Simulation summary

PBEsol predicts that a (100) film of Ta6Nb (about 10 Å thick ({210} on the underlying cubic axes), with V for the outermost Ta) has a mean distance to the nearest neighbour of 2.699 Å, a height between the outermost atoms of 8.646 Å and a distance from a replaced site to the nearest atom of the rest of the film of 2.528 Å.

vdW-DF2 gives the (010) surface plane of Ca-Au-Sn compound CaAu3Sn3 [P2_1/m, No. 11] (film thickness 7.0 Å) a work function of 4.35 eV.

PBEsol gives the (11-20) surface plane of Ag-Al compound Ag3Al [P-6m2, No. 187] (film thickness 5.8 Å) a surface energy of 1.18 J/m².

r2SCAN+D4 predicts that substitutional P on the Se site (site 1 of 2) in Ba2SiSSe3 [P2_1/m, No. 11] (doped with 16.7% phosphorus) has a net spin moment of the cell of 1 μB and a largest spin moment on one atom of 0.399 μB.

HSE06 gives a neutral missing As atom (next to 3 Sc and 3 Y) in Y5Sc3As8 (yttrium scandium arsenide) [R-3m, No. 166] (32-atom supercell, elemental reference states) (remark: doubtful: it includes the strain energy of another functional's geometry) a formation energy of 3.47 eV.

PET-MAD-S 1.6 (machine-learned potential) predicts that neutral Mg on the Sn site in Mg-Ag-Sn compound Mg4Ag3Sn [R-3m, No. 166] (32-atom supercell, elemental reference states) has a formation energy of 0.29 eV.

r2SCAN predicts that substitutional Zn on the Cu site in Fr2CuF6 (francium copper fluoride) [Fm-3m, No. 225] (1 in every 4 substituted) has a largest spin moment on one atom of 0.506 μB.

r2SCAN+D3(BJ) predicts that a neutral missing Sb atom (site 6 of 6) in ordered In0.125Ga0.875Sb [Pmm2, No. 25] (32 atoms/cell) has a computed gap between filled and empty levels of 0.000 eV.